Calculated properties

Within HSE06 ΔSCF on r2SCAN+rVV10 geometries, a surface Zn atom (bonded to 4 O, and to F of the adsorbate; 1.1 Å below the adsorbate-free surface's top heavy atom) beside intact adsorbed ClF3 on hydroxylated wurtzite ZnO(0001) (5.6 bridging OH/nm²) (coverage 0.92 per nm²) (remark: its lab check passed, but had no case like this; the slab has an unscreened polarization field; partly dissociated, with a bond stretched by over 18%; the slab's own field lowers the top's lines by roughly 0.2 eV against the substrate's; at best metastable, as a reacted form is lower; a bond of the surface opens) is found to have a core-level Zn 2p3/2 binding-energy shift (relative to the substrate's own line) of 0.31 eV.